Calculations on Ga₅Co₃Sc₂ (Ibam) with r2SCAN meta-GGA yield a shortest Co–Ga bond length of 2.31 Å and a shortest Sc–Co bond length of 2.74 Å.

With r2SCAN meta-GGA, we obtain for Ru₂Gd₃Ge₃ (Cmcm) a shortest Ru–Ge bond length of 2.44 Å and a shortest Gd–Ge bond length of 2.96 Å.

Calculations on CuTlF₅ (C2/c) with r2SCAN+U yield a shortest Cu–F bond length of 1.91 Å and a shortest Tl–F bond length of 2.02 Å.

Calculations on Zn₆NiBa₂ (P3̄m1) with r2SCAN meta-GGA yield a shortest Ni–Zn bond length of 2.41 Å and a shortest Ba–Zn bond length of 3.40 Å.

Calculations on Pt₆YB₂ (P6/mmm) with r2SCAN meta-GGA yield a shortest Pt–B bond length of 2.13 Å and a shortest Y–Pt bond length of 3.09 Å.

Calculations on SnIrSr₅N₂ (P4/mmm) with r2SCAN+rVV10 yield a shortest Ir–N bond length of 1.93 Å, a shortest Sr–N bond length of 2.53 Å and a shortest Sr–Sn bond length of 3.66 Å.

Calculations on Lu3AlO6 (Cmc21) with r2SCAN meta-GGA yield a shortest Al–O bond length of 1.76 Å and a shortest Lu–O bond length of 2.14 Å.

Calculations on BaSrPd4Si2 (P-6m2) with r2SCAN meta-GGA yield a shortest Pd–Si bond length of 2.52 Å, a shortest Sr–Pd bond length of 3.19 Å and a shortest Ba–Pd bond length of 3.37 Å.

Calculations on Sn₂BF₇ (Pnma) with r2SCAN+rVV10 yield a shortest B–F bond length of 1.40 Å and a shortest Sn–F bond length of 2.10 Å.

With r2SCAN meta-GGA, we obtain for CuAu8In2 (C2/m) a shortest Cu–Au bond length of 2.64 Å, a shortest Au–Au distance of 2.79 Å and a shortest Au–In bond length of 2.84 Å.

Calculations on NpY₂Li₃S₆ (C2/m) with r2SCAN meta-GGA yield a shortest Li–S bond length of 2.68 Å, a shortest Y–S bond length of 2.74 Å and a shortest Np–S bond length of 2.80 Å.

Calculations on Au₂NiMg₄ (R3̄m) with r2SCAN meta-GGA yield a shortest Mg–Au bond length of 2.69 Å and a shortest Mg–Ni bond length of 2.75 Å.

Calculations on Sc3CrMn8 (P1) with r2SCAN meta-GGA yield a shortest Mn–Mn distance of 2.48 Å, a shortest Sc–Mn bond length of 2.91 Å and a shortest Cr–Mn bond length of 2.94 Å.

With r2SCAN+rVV10, we obtain for TlCaInSe3 (Cmcm) a shortest In–Se bond length of 2.54 Å, a shortest Ca–Se bond length of 2.97 Å and a shortest Tl–Se bond length of 3.34 Å.

With r2SCAN meta-GGA, we obtain for BiNiY (P6₃mc) a shortest Ni–Bi bond length of 2.73 Å and a shortest Y–Ni bond length of 2.81 Å.

Calculations on Ru₅ZrHf₄ (P4/mmm) with r2SCAN meta-GGA yield a shortest Hf–Ru bond length of 2.79 Å and a shortest Zr–Ru bond length of 2.82 Å.

With r2SCAN meta-GGA, we obtain for Zn₂Pd₉Hf (P4/mmm) a shortest Pd–Zn bond length of 2.71 Å, a shortest Pd–Pd distance of 2.74 Å and a shortest Hf–Pd bond length of 2.78 Å.

Calculations on TbPtP (P-6m2) with r2SCAN meta-GGA yield a shortest Pt–P bond length of 2.37 Å and a shortest Tb–Pt bond length of 3.08 Å.

Calculations on Pt₄Rh₅ (I4/mmm) with r2SCAN meta-GGA yield a shortest Rh–Pt bond length of 2.69 Å and a shortest Rh–Rh distance of 2.69 Å.

With r2SCAN meta-GGA, we obtain for BiHf₇ (I4/mmm) a shortest Hf–Bi bond length of 3.11 Å and a shortest Hf–Hf distance of 3.11 Å.

With r2SCAN+U, we obtain for RbKPuF6 (P-31c) a shortest Pu–F bond length of 2.16 Å, a shortest K–F bond length of 2.66 Å and a shortest Rb–F bond length of 2.83 Å.

With r2SCAN+rVV10, we obtain for BiTlK₂ (Pbcm) a shortest Tl–Bi bond length of 3.14 Å and a shortest K–Bi bond length of 3.55 Å.

With r2SCAN meta-GGA, we obtain for MgCa₂Sr₃ (Cmmm) a shortest Sr–Mg bond length of 3.63 Å and a shortest Sr–Ca bond length of 3.81 Å.

Calculations on HfSe2IBr (P-1) with r2SCAN+rVV10 yield a shortest Se–Se distance of 2.34 Å, a shortest Hf–Br bond length of 2.69 Å and a shortest Hf–I bond length of 2.94 Å.

With r2SCAN meta-GGA, we obtain for Rh₆CrW (P4/mmm) a shortest Rh–Rh distance of 2.68 Å, a shortest W–Rh bond length of 2.69 Å and a shortest Cr–Rh bond length of 2.70 Å.

With r2SCAN meta-GGA, we obtain for BaAg3In4 (P4/mmm) a shortest Ag–Ag distance of 2.77 Å, a shortest Ag–In bond length of 2.86 Å and a shortest Ba–Ag bond length of 3.61 Å.

Calculations on C18H14CuN8O8S2 (P-1) with r2SCAN+rVV10 yield a shortest N–H bond length of 1.03 Å, a shortest C–H bond length of 1.08 Å, a shortest C–O bond length of 1.23 Å, a shortest C–N bond length of 1.32 Å, a shortest C–S bond length of 1.72 Å and a shortest Cu–N bond length of 1.95 Å.

Calculations on In₄Au₃ (C2/m) with r2SCAN meta-GGA yield a shortest Au–In bond length of 2.76 Å and a shortest Au–Au distance of 2.77 Å.

Calculations on Fe₂CuCl₆ (Cc) with r2SCAN+U+rVV10 yield a shortest Cu–Cl bond length of 2.25 Å and a shortest Fe–Cl bond length of 2.28 Å.

Calculations on LaMg2Ir (Cmcm) with r2SCAN meta-GGA yield a shortest Mg–Ir bond length of 2.76 Å and a shortest La–Ir bond length of 3.00 Å.

With r2SCAN+rVV10, we obtain for Y₂TeSeS (C2/m) a shortest Y–S bond length of 2.73 Å, a shortest Y–Se bond length of 2.74 Å and a shortest Y–Te bond length of 3.11 Å.

Calculations on UMn₂Rb₂Se₆ (C2/m) with r2SCAN+rVV10 yield a shortest Mn–Se bond length of 2.62 Å, a shortest U–Se bond length of 2.74 Å and a shortest Rb–Se bond length of 3.36 Å.